Simulation summary

When a hydroxyl's O at interstitial H (charge +1) in amorphous phase of In-Ga-Zn-O with 1:3:6 cation stoichiometry is calculated with r2SCAN with a full core hole (remark: such values missed their lab check; a learned potential made the glass; some sites aren't minima in HSE06; some sites include a lasting rearrangement of the glass), the O K-edge centroid scatter (1σ, 31 sites) is 0.25 eV, the centroid of the O K-edge X-ray absorption spectrum from 528 to 548 eV, broadened by 1 eV, aligned to the experimental peak of ZnO and averaged over the 7 O sites coordinated by 1 Ga and 1 Zn is 539.55 eV, the centroid of the O K-edge X-ray absorption spectrum from 528 to 548 eV, broadened by 1 eV, aligned to the experimental peak of ZnO and averaged over the 3 O sites coordinated by 1 Ga and 2 Zn is 539.58 eV, the centroid of the O K-edge X-ray absorption spectrum from 528 to 548 eV, broadened by 1 eV, aligned to the experimental peak of ZnO and averaged over the 3 O sites coordinated by 1 In and 1 Zn is 539.29 eV, the centroid of the O K-edge X-ray absorption spectrum from 528 to 548 eV, broadened by 1 eV, aligned to the experimental peak of ZnO and averaged over the 6 O sites coordinated by 1 In and 2 Zn is 539.39 eV and the centroid of the O K-edge X-ray absorption spectrum between 528 and 548 eV, broadened by 1 eV, aligned to the experimental peak of ZnO and averaged over the 8 sites where O is coordinated by 3 Zn is 539.56 eV. We ran PBEsol on r2SCAN+rVV10 geometries on Ruddlesden-Popper Sr4Ti3O10 with 2 Sn for Ti in 2 formula units (lowest arrangement found, stress-free, space group Cmce, the ideal Ruddlesden-Popper cell's axes a ≤ b) (remark: not checked against measurements; the Ruddlesden-Popper cell can't hold tilts that may lower it; functionals give different space groups) and found that its mean Born effective charge Z*aa of Sr is 2.44 e, its avg. Sr Born effective charge (BEC, bb component) is 2.44 e, its mean Z*cc(Sr) is 2.68 e, its mean Born effective charge Z*aa of Ti is 6.98 e, its avg. Ti Born effective charge (BEC, bb component) is 6.98 e and its mean Z*cc(Ti) is 5.49 e. We ran DD-PBE0 on HSE06 geometries on vanadium at the Ga position in cubic GaAs (S = 1 center with charge 0, pseudo-Td symmetry) and found that its N↑ − N↓ summed over all As atoms is -0.19 electrons, its N↑ − N↓ summed over all Ga atoms is 0.07 electrons and its N↑ − N↓ summed over all V atoms is 2.11 electrons. When the Zn–C complex (Zn_Al–C_O) in alpha-Al2O3 (charge 0, spin 1/2, about C1 symmetry, nucleus: Zn with 4 O at 1.93 to 2.11 Å, part of the defect, 2.46 Å from the atom with the most spin) is calculated with DD-PBE0 on HSE06 geometries (remark: this charge is never the stable one; the isotropic part lacks core polarization), the isotropic hyperfine coupling constant of ⁶⁷Zn is -1.13 MHz and the axial hyperfine parameter b(⁶⁷Zn) (where A∥ = a + 2b) is 3.39 MHz. When thermal ALD, film: WSi2, starting surface: tetragonal WSi2(112), Si-terminated, pulse sequence: WCl6, SiH3Cl (doses: 10 Pa for 2 s then 100 Pa for 10 s, with 5 s purges) is calculated with a mean-field microkinetic model on r2SCAN+rVV10//rev-vdW-DF2 (worse than guessing on published processes) (remark: this model missed its lab check; some by-products' volatility is assumed; saturation is unsure, as dense layers rebuild the surface; no growth of WSi2; that may be false, as this functional puts deposition too far uphill; the amount may depend on the film's assumed reach), the net number of Si atoms deposited per unit area per cycle at 400 °C is 0.28 atoms/nm² and the net number of W atoms deposited per unit area per cycle at 400 °C is 0.14 atoms/nm². When an In atom (neighbours O at 2.14, 2.15, 2.19 and 2.25 Å; H at 1.76 Å; nearest metal Ga at 3.22 Å; 1.76 Å from the defect) at an O vacancy holding one H (charge -1; as H on metal; the missing O was bonded to 1 In, 1 Ga and 1 Zn; nearest metals Zn at 1.7 Å, Ga at 1.9 Å, In at 2.6 Å, Ga at 3.0 Å and Ga at 3.4 Å) in amorphous phase of In-Ga-Zn-O with 1:2:1 cation stoichiometry is calculated with HSE06 on r2SCAN geometries (remark: such values missed their lab check, which had only other elements; a learned potential made the glass; it may ionize in a larger cell; metals trap two of the electrons, and in HSE06 such forms are almost never as stable as charge +1), the ¹¹⁵In nuclear quadrupole coupling constant (C_Q) is -347 MHz and the asymmetry parameter η of the electric field gradient tensor is 0.48. We ran HISS on the Mg_Ga centre near the interface of Al2O3-capped Al0.25Ga0.75N(0001) (distance from interface 1 3.5 Å, within Al0.25Ga0.75N, (0001) Ga-face in contact with Al2O3) (remark: one site in one model; involves a charge at which the stack's own anions bond to each other; the same calculation in HSE06 missed its lab check) and found that its Et − Ev (+1/0), Al0.25Ga0.75N is 0.55 eV. We ran PBEsol on HSE06 geometries on the La–C complex (La_Hf–C_O) in ZrHfO4 (Pc) (polar orthorhombic phase, Hf and Zr in alternate (001) planes, charge 0, spin 1/2, on the O site with 2 Hf and 2 Zr at a mean 2.19 Å, about C1 symmetry, nucleus: Zr with 7 O at 2.00 to 2.58 Å and 1 C at 2.15 Å, 2.15 Å from the atom with the most spin) (remark: this charge is never the stable one; the sign means little, as η is near 1) and found that its ⁹¹Zr nuclear quadrupole coupling constant (NQCC) is -38.1 MHz. We ran rev-vdW-DF2 on the band of the bend of SiH bonded to three Si (4 modes per cell) at the reacting site after the step H2O(g) → OH* + H* (at two bonded surface atoms (bare Si and bare Si)) on H/Si(110) (H-capped everywhere but the reacting site) (1.3 nm² supercell) (remark: not checked against measurements; the product may have lower forms) and found that its integrated IR absorption intensity per cell, polarised along the surface normal is 2.8 km/mol. When La on Zr's site next to interstitial H in ZrSiO4 (I41/amd) (in its lowest form at each charge) is calculated with DD-r2SCAN (remark: not checked against measurements), the lowest eigenvalue of the elastic dipole tensor in charge state 0 (positive for lattice expansion) is 24.3 eV, the middle principal value of the elastic dipole tensor Pij at q = 0 (positive = expands the crystal) is 27.4 eV and the maximum eigenvalue of the elastic dipole tensor Pij for q = 0 (positive = expansive) is 32.0 eV. We ran RPBE on rescaled r2SCAN geometries on the Co_Cu-O_i pair in Cu (Fm-3m) (108-atom host supercell) (remark: not checked against measurements; only an order of magnitude, with no vibrational entropy) and found that its log10 of the equilibrium association constant K = [XY]/([X][Y]) in dilute solution at 100 °C (pair and free-solute concentrations per host atom) is 4.0 and its log10 of the equilibrium association constant K = [XY]/([X][Y]) in dilute solution at 400 °C (pair and free-solute concentrations per host atom) is 2.6. When the ligand transfer O* + COCl2 → O-COCl* + Cl*, which hands Cl to a top Sn atom (originally bonded to 5 O) on clean SnO2(110) (rutile) (surface unit cell of 1.29 nm²) is calculated with r2SCAN+rVV10 (remark: sensitive to the slab's thickness), the new Cl–Sn bond length in the product is 2.35 Å and the new C–O bond length in the product is 1.30 Å. When a Zn atom (bonded to 4 O; 3.99 Å from the defect) at an O vacancy holding one H (charge +1; as H on metal; the missing O was bonded to 4 Zn; nearest metals Zn at 1.9 Å, Zn at 2.0 Å, Zn at 2.1 Å, Zn at 3.1 Å and Zn at 3.1 Å) in amorphous In-Zn oxide (In:Zn = 1:5) is calculated with HSE06 on r2SCAN geometries (remark: such values missed their lab check; a learned potential made the glass), the ⁶⁷Zn NMR quadrupolar coupling parameter C_Q is -16.1 MHz. We ran ωB97M-V/SMD//B3LYP-D4 on H2O2-mediated Sc–O bond scission in the Sc2O3 model cluster ScF2(H2O)-OSc(OH)2(H2O) in water without cleavage of the etchant's O–O bond (1 M etchant, 3 extra explicit solvent waters, competing path to the lowest found, bond from metal to incoming group forms first) (remark: this method missed its lab check; the metal has fewer neighbors than in many solids, so may react far more easily than its film; the metal may hold too few waters; ωB97M-V's barriers on metals are below measured ones; forms with a further bridge, which can be much lower, were left out) and found that its overall free-energy barrier ΔG‡ (25 °C, largest climb from the reactants or any earlier minimum) is 52.5 kJ/mol. We ran RPBE//rev-vdW-DF2 on the reaction SiH2N(C(CH3)(NCH3))(CH3)* → Me-amd* + SiH2* on Co/Si-terminated CoSi2(110) (Me-amd: N,N'-dimethylacetamidinate) and found that its activation barrier relative to the adsorbed reactant is 0.29 eV. When the reaction Co(iPr-amd)2* → Co(CH3CH(CH3)NC(CH3)NC(CH3)CH3)(iPr-amd)* + H* on Co/Si-terminated CoSi(100) precovered with 3.8 I per nm² (1.56 nm² cell, iPr-amd: N,N'-diisopropylacetamidinate) is calculated with harmonic transition-state theory on RPBE//rev-vdW-DF2 (remark: the program warned about an electronic state; the search may have missed a lower arrangement of the layer; may be too fast, as any rise to the separated fragments isn't counted; may be bound too weakly, as this method favours another spin; the reactant is unbound in this method, so this means little), the log10 kf(200 °C) in s⁻¹ is -4.0, the log10 kf(300 °C) in s⁻¹ is -1.2 and the log10 kf(400 °C) in s⁻¹ is 0.8. We ran ωB97M-V/SMD//B3LYP-D4 on the aqueous cleavage of the Si-O bond of Si(OH)3-OPO(OH)2 (a cluster model of phosphosilicate glass) by two HF (3 further explicit waters, etchant at 1 mol/L, its parts already together, associative path) (remark: this method missed its lab check) and found that its overall free-energy barrier ΔG‡ (25 °C, largest climb from the reactants or any earlier minimum) is 28.7 kJ/mol and its log10 of the pseudo-first-order Eyring rate constant per bond in s⁻¹ at 25 °C and 1 mol/L preassociated etchant is 7.8. When the Ru interstitial (Ru_i) in IrSi (Pnma) is calculated with r2SCAN, the QTAIM atomic charge q(Ru) is -1.15 e, the magnetic moment on the Ru atom is 0 μB, the relaxation volume is 18.4 Å³, the minimum Ru-Si distance is 2.25 Å and the minimum Ru-Ir distance is 2.60 Å. When the reaction H2O(g) → OH* + H* (dissociative adsorption) at two neighbouring top atoms (bare C and bare C) on otherwise H-passivated C(111) diamond surface (surface cell area 0.88 nm²) is calculated with rev-vdW-DF2//r2SCAN+rVV10 (remark: r2SCAN+rVV10 missed its lab check on barriers; a spin crossing wasn't calculated), the energy barrier of the reverse step is 3.38 eV. When a shorted capacitor of polar (Pca21) Hf0.5Zr0.5O2 (111) between Ru(0001) electrodes (6 cation planes thick, ordered alloy, hcp Ru strained to fit the film, abrupt single-domain model, polarization counted from cubic fluorite, with Mo in place of all the outermost cations and 1 O added for each outermost cation at its top interface, polarized toward the top interface) is calculated with LDA on r2SCAN+rVV10 geometries (remark: the same calculation in HSE06 missed its lab check; rough, as the potential in the film isn't linear; the film became distorted at an interface), the electron barrier Φe at the interface with negative bound polarization charge is 1.67 eV, the conduction-band offset from the electrode Fermi level (P toward the interface) is 1.95 eV, the p-type Schottky barrier with polarisation pointing away from the interface is 2.39 eV and the hole SBH at the interface on the head side of the polarization vector is 2.11 eV. We ran r2SCAN ΔSCF on the C–Be complex (C_N–Be_Al) in wurtzite AlN (charge 0, atom: Be with 3 N at 1.72 Å, part of the defect) (remark: such values missed their lab check, which had only other elements; functionals differ on Be's initial-state shifts) and found that its initial-state component of the Be 1s XPS chemical shift, referenced to beryllium substituting for aluminum in the -1 charge state is 0.67 eV and its final-state component of the Be 1s CLS (vs. Be_Al with q = -1) is 0.25 eV. When interstitial Pd in rhombohedral YOF (R-3m) is calculated with r2SCAN, the QTAIM charge of the Pd atom with the defect in the +4 charge state is 1.23 e, the QTAIM charge of the Pd atom with the defect in the +3 charge state is 0.99 e, the QTAIM charge of the Pd atom with the defect in the +1 charge state is 0.56 e, the QTAIM charge of the Pd atom with the defect in the 0 charge state is 0.06 e and the QTAIM charge of the Pd atom with the defect in the -2 charge state is -0.93 e. When an O atom (bonded to 4 Zn; 2.61 Å from the defect) at interstitial H (charge -1; as H on metal; nearest metals Zn at 1.6 Å, Zn at 1.8 Å, Zn at 3.1 Å, Zn at 3.2 Å and Ga at 3.3 Å) in amorphous ternary oxide containing gallium and zinc in a mole ratio of 1 to 5 is calculated with LAK on r2SCAN geometries (remark: such values missed their lab check; a learned potential made the glass; usually not the lowest form at this charge), the C_Q(¹⁷O) is -1.82 MHz. We ran harmonic transition-state theory on optB88-vdW//rev-vdW-DF2 on decomposition of adsorbed SiFCH3 to adsorbed CH3 and adsorbed SiF on Si/Ti-terminated Ti5Si3(0001) (remark: the same calculation in rev-vdW-DF2 missed its lab check on barriers; the program warned about an electronic state) and found that its log10 kf(200 °C) in s⁻¹ is -0.6, its log10 kf(300 °C) in s⁻¹ is 2.0, its log10 kf(400 °C) in s⁻¹ is 3.8 and its log10 kb (s⁻¹ per site, unit coverages) at 300 °C is 0.1.